{"compound": "NbB2", "space_group": "P6/mmm", "system": "interstitial F, under 1 bar of F2, if no compound forms", "method": "PBEsol on rescaled r²SCAN geometries", "remark": "not checked against measurements; the real crystal is probably full of vacancies, unlike this ideal one", "log10 of the solubility in F atoms per host atom (100 °C)": -53.0, "log10 of the solubility in F atoms per host atom (400 °C)": -31.4, "log10 of the solubility in F atoms per host atom (800 °C)": -21.3}
{"compound": "Zr", "space_group": "P63/mmc", "system": "F interstitial defect, HF/H2 atmosphere at 1 bar per gas, in the absence of compound formation", "method": "RPBE on rescaled r²SCAN geometries", "remark": "not checked against measurements; beyond the dilute limit, so only a formal value", "log10 of the solubility in F atoms per host atom (100 °C)": 4.4, "log10 of the solubility in F atoms per host atom (400 °C)": 0.5, "log10 of the solubility in F atoms per host atom (800 °C)": -1.3}